IrFe3 (space group No. 59)
functional: r2SCAN meta-GGA
iron 3d density of states at the Fermi energy per eV per iron atom: 0.67
iridium 5d density of states at the Fermi energy per eV per iridium atom: 0.36

Sn4SbSe7 (space group No. 8)
functional: r2SCAN+rVV10
tin 5s density of states at the Fermi energy per eV per tin atom: 0.21
tin 5p density of states at the Fermi energy per eV per tin atom: 0.049
antimony 5s density of states at the Fermi energy per eV per antimony atom: 0.10
antimony 5p density of states at the Fermi energy per eV per antimony atom: 0.17
selenium 4p density of states at the Fermi energy per eV per selenium atom: 0.28

Ir2Rh6Cr (space group No. 12)
functional: r2SCAN meta-GGA
chromium 3d density of states at the Fermi energy per eV per chromium atom: 0.77
rhodium 4d density of states at the Fermi energy per eV per rhodium atom: 1.07
iridium 5d density of states at the Fermi energy per eV per iridium atom: 0.97

Sn2AuIr (space group No. 164)
functional: r2SCAN meta-GGA
iridium 5d density of states at the Fermi energy per eV per iridium atom: 0.42
gold 5d density of states at the Fermi energy per eV per gold atom: 0.10
tin 5s density of states at the Fermi energy per eV per tin atom: 0.058
tin 5p density of states at the Fermi energy per eV per tin atom: 0.39

Y4CPS2 (space group P2/m)
functional: r2SCAN meta-GGA
yttrium 4d density of states at the Fermi energy per eV per yttrium atom: 0.32
carbon 2p density of states at the Fermi energy per eV per carbon atom: 0.073
phosphorus 3p density of states at the Fermi energy per eV per phosphorus atom: 0.060
sulfur 3p density of states at the Fermi energy per eV per sulfur atom: 0.048

Zn6IrRu (space group No. 25)
functional: r2SCAN meta-GGA
ruthenium 4d density of states at the Fermi energy per eV per ruthenium atom: 0.70
iridium 5d density of states at the Fermi energy per eV per iridium atom: 0.35
zinc 3d density of states at the Fermi energy per eV per zinc atom: 0.008

RhTl2Cl6 (space group No. 148)
functional: r2SCAN+rVV10
thallium 6s density of states at the Fermi energy per eV per thallium atom: 0.31
thallium 6p density of states at the Fermi energy per eV per thallium atom: 0.034
rhodium 4d density of states at the Fermi energy per eV per rhodium atom: 1.85
chlorine 3p density of states at the Fermi energy per eV per chlorine atom: 0.39

Ba3Au4Zn7 (space group C2/m)
functional: r2SCAN meta-GGA
barium 5d density of states at the Fermi energy per eV per barium atom: 0.58
gold 5d density of states at the Fermi energy per eV per gold atom: 0.047
zinc 3d density of states at the Fermi energy per eV per zinc atom: 0.005